{"formula": "LaGeTe3", "sg": "P-31m", "xc": "rev-vdW-DF2", "hole conductivity effective mass (directional harmonic mean) [m_0]": 0.545}